{"compound": "Ba3CrO5", "space_group": "I4/mcm", "method": "r2SCAN+U", "net spin moment [μ_B/atom]": 0.00}
{"compound": "BaLuF5 (barium lutetium fluoride)", "space_group": "#140", "method": "hybrid DFT (HSE06)", "calculated Eg^dir [eV]": 8.67}
{"compound": "In2S (indium sulfide)", "space_group": "#164", "method": "r2SCAN+rVV10", "formation energy from the elements [eV/atom]": -0.39}
{"compound": "HfMoBe4", "space_group": "F-43m", "method": "DFT (r2SCAN)", "formation energy from the elements [eV/atom]": -0.20}